Computed values

Within DFT (PBE), tetragonal NiLaBN (P4/nmm) is found to have a density of states within about 0.2 eV of the Fermi energy of 0.394 states/eV per atom.
Within DFT (r2SCAN), orthorhombic HfTi₂CN₂ (Imm2) is found to have a density of states within about 0.2 eV of the Fermi energy of 0.358 states/eV per atom.
Heusler Co₂MnSi(1 1 0) (Fm-3m) (7.9 Å thin film) was studied in DFT (PBEsol), where its density of states within about 0.2 eV of the Fermi energy equals 0.704 states/eV per atom, its spin polarization around the Fermi energy equals 18.02 % and its highest spin moment of any atom equals 3.248 μ_B.
monoclinic tantalum vanadium hydride TaVH(0 1 0) (Cm) (4.8 Å thin film) was studied in DFT (PBEsol), where its density of states within about 0.2 eV of the Fermi energy equals 1.034 states/eV per atom.
orthorhombic ordered Zr₀.₅Ti₀.₅Si₂(0 1 0) (Amm2) (7.2 Å thin film) was studied in DFT (PBEsol), where its density of states within about 0.2 eV of the Fermi energy equals 0.654 states/eV per atom.
rhombohedral gadolinium europium oxide GdEuO₂ (R3m) was studied in DFT (PBE) (remark: doubtful), where its density of states within about 0.2 eV of the Fermi energy equals 0.711 states/eV per atom and its spin polarization around the Fermi energy equals 10.04 %.
Within DFT (PBEsol), rhombohedral intermetallic PtZnGa₂Al₂(0 1 0) (R3m) (8.4 Å thin film) is found to have a density of states within about 0.2 eV of the Fermi energy of 0.469 states/eV per atom.
tetragonal palladium selenide Pd₄Se(0 0 1) (P-42₁c) (8.5 Å thin film) was studied in DFT (PBEsol), where its density of states within about 0.2 eV of the Fermi energy equals 0.727 states/eV per atom.
The (010) surface of NiTi (P21/m) (6.0 Å film) was studied in r²SCAN+rVV10, where its density of states within about 0.2 eV of the Fermi energy equals 1.172 states/eV per atom.
Within RPBE, the (101) surface of Ir2Cu (I4/mcm) (5.3 Å film) is found to have a density of states within about 0.2 eV of the Fermi energy of 1.204 states/eV per atom.
A freestanding sheet of monoclinic tin molybdenum sulfide SnMoS₄ (Cm) (thickness of 2 layers) was studied in DFT (LDA), where its density of states within about 0.2 eV of the Fermi energy equals 0.347 states/eV per atom.
MnP-type platinum monosilicide(0 0 1) (12.0 Å thin film) was studied in PW91, where its density of states within about 0.2 eV of the Fermi energy equals 0.315 states/eV per atom.
Within LDA+SOC, NbS2 (R-3m) is found to have a density of states within about 0.2 eV of the Fermi energy of 0.564 states/eV per atom and an average Fermi velocity of 4.612 10⁵ m/s.
rhombohedral intermetallic IrAl₃ (R-3m) was studied in DFT (LDA), where its density of states within about 0.2 eV of the Fermi energy equals 0.398 states/eV per atom.
A freestanding sheet of trigonal niobium bismuth chloride NbBiCl (P3m1) (thickness of 2 layers) was studied in DFT (PBEsol), where its density of states within about 0.2 eV of the Fermi energy equals 0.550 states/eV per atom.
orthorhombic copper germanium selenide(0 1 0) (Imm2) (5.9 Å thin film) was studied in r²SCAN+rVV10, where its density of states within about 0.2 eV of the Fermi energy equals 0.202 states/eV per atom.
Within revPBE, hcp elemental gadolinium (remark: doubtful) is found to have a density of states within about 0.2 eV of the Fermi energy of 0.885 states/eV per atom and a spin polarization around the Fermi energy of -8.92 %.
6R-calcium disilicide(11-20) (R-3m) (9.7 Å thin film) was studied in PBE+D3(BJ), where its density of states within about 0.2 eV of the Fermi energy equals 0.346 states/eV per atom.
Within vdW-DF-cx, rhombohedral TiZrCS (R3m) is found to have a density of states within about 0.2 eV of the Fermi energy of 0.383 states/eV per atom and an average Fermi velocity of 3.028 10⁵ m/s.
Within vdW-DF-cx, a freestanding sheet of rhombohedral indium sesquitelluride (R-3m) (1-layer slab) is found to have a density of states within about 0.2 eV of the Fermi energy of 0.392 states/eV per atom.
monoclinic manganese aluminum antimonide Mn₂AlSb(0 0 1) (P2₁) (9.9 Å thin film) was studied in revPBE, where its density of states within about 0.2 eV of the Fermi energy equals 0.655 states/eV per atom, its spin polarization around the Fermi energy equals -43.60 % and its highest spin moment of any atom equals 3.715 μ_B.
Within DFT (PBE), CsCl-type SiCo(1 1 0) (Pm-3m) (5.9 Å thin film) (remark: doubtful) is found to have a density of states within about 0.2 eV of the Fermi energy of 0.606 states/eV per atom and a highest spin moment of any atom of 0.291 μ_B.
hexagonal close-packed rhenium(10-11) (10.5 Å thin film) was studied in PW91, where its density of states within about 0.2 eV of the Fermi energy equals 1.001 states/eV per atom.
The (001) surface of rock-salt YS (Fm-3m) (16.4 Å film) was studied in DFT (LDA), where its density of states within about 0.2 eV of the Fermi energy equals 0.415 states/eV per atom.
Within DFT (PBEsol), Heusler Ga₂IrLi(1 1 0) (4.3 Å thin film) is found to have a density of states within about 0.2 eV of the Fermi energy of 0.435 states/eV per atom.
Within DFT (PBEsol), pyrite-type nickel disulphide(0 0 1) (Pa-3) (5.5 Å thin film) (remark: doubtful) is found to have a density of states within about 0.2 eV of the Fermi energy of 0.466 states/eV per atom.
NaCl-type lanthanum monotelluride(0 0 1) (19.5 Å thin film) was studied in PBE+SOC, where its density of states within about 0.2 eV of the Fermi energy equals 0.767 states/eV per atom.
Within LDA (VWN), monoclinic ordered Hf₀.₅Ti₀.₅SSe (Pm) (remark: doubtful) is found to have a density of states within about 0.2 eV of the Fermi energy of 0.157 states/eV per atom.
monoclinic sodium chromium sulfide NaCr₂S₄(1 1 0) (P2/m) (6.0 Å thin film) was studied in DFT (PBE), where its density of states within about 0.2 eV of the Fermi energy equals 0.403 states/eV per atom, its spin polarization around the Fermi energy equals 99.96 % and its highest spin moment of any atom equals 2.287 μ_B.
L12 NiFe₃(1 1 1) (6.2 Å thin film) was studied in DFT (PBE), where its density of states within about 0.2 eV of the Fermi energy equals 1.300 states/eV per atom, its spin polarization around the Fermi energy equals -65.30 % and its highest spin moment of any atom equals 2.724 μ_B.
A slab model of the (001) surface of vanadium(IV) carbide (t ≈ 8 Å, outermost V atoms replaced with Zr) was studied in DFT (PBE), where its density of states within about 0.2 eV of the Fermi energy equals 0.482 states/eV per atom.
Within DFT (PBEsol), orthorhombic ordered TiGa₀.₅Al₀.₅ (Pmmm) is found to have a density of states within about 0.2 eV of the Fermi energy of 0.816 states/eV per atom, a shear modulus (VRH average) of 72.54 GPa and an E_VRH of 182.5 GPa.